Computed values

amorphous form of InGaZnO4, O atom (of a hydroxyl; neighbours Zn at 2.04 Å (which has 5 O), Ga at 2.17 Å (6 O), In at 2.32 Å (6 O); H at 0.986 Å; 0.99 Å from the defect) at interstitial H (charge +1; as a hydroxyl; nearest metals Zn at 2.2 Å, In at 2.6 Å, Ga at 2.7 Å, In at 2.8 Å and Ga at 2.9 Å), 1 eV broadening, energy scale calibrated to ZnO's measured peak by r2SCAN with half a core hole (remark: such values missed their lab check; a learned potential made the glass) => onset of the O K-edge absorption (where the cross-section reaches 0.25 Mb) 533.60 eV, centroid of the O K-edge absorption (over 528 to 548 eV) 539.85 eV, peak energy of the O K-edge absorption (1st of 2 peaks) 537.2 eV, peak energy of the O K-edge absorption (2nd of 2 peaks) 540.3 eV